tetragonal thallium monosulfide (space group I4/mcm, No. 140), (101) surface, 5.1 Å film | r2SCAN meta-GGA | mean NN distance 2.692 Å | slab thickness between the outermost nuclei 4.235 Å | minimum nearest-neighbour distance 2.528 Å
hexagonal Sc₃PdGa₅ (space group P-62m, No. 189), Pb substituting for Ga (PbGa) (12-fold site), 20% Pb | PBEsol+DMFT | maximum dynamically screened moment of a d shell in the paramagnetic state 0.011 Bohr magnetons | maximum short-time (τ = 0) d-shell moment 0.741 Bohr magnetons
orthorhombic Mg₄La₂PtCu (space group Amm2, No. 38), (010) surface, 10.8 Å film | r2SCAN+SOC | DOS within ~0.2 eV of E_F 0.645 states/eV per atom
hexagonal Hf₆GaBi₂ (space group P-62m, No. 189), neutral Hf monovacancy (VHf) (12-fold site), 27-atom cell, from the pure elements | rev-vdW-DF2 (remark: doubtful: it includes the strain energy of another functional's geometry) | E_form 1.91 eV
rhombohedral RuAgF₆ (space group R-3, No. 148) | r2SCAN meta-GGA | a 5.149 Å | c-axis lattice parameter 15.04 Å
tetragonal Pt₃Cu₄ (space group I4/mmm, No. 139), (100) surface, 4.1 Å film | BEEF-vdW (remark: doubtful: it includes the strain energy of another functional's geometry) | surface energy γ 1.65 J m-2
ZrNbMo (space group Imma), neutral Nb-on-Zr antisite, 36-atom cell | HSE06 hybrid DFT | DOS within ~0.4 eV of E_F 0.876 states/eV per atom
orthorhombic ordered CoTeCl₀.₅Br₀.₅ (space group Pmm2, No. 25), neutral Te antisite on the Co site (TeCo) (next to 2 Br and 4 Te), 24-atom cell | rVV10 | maximum local spin moment 0.000 Bohr magnetons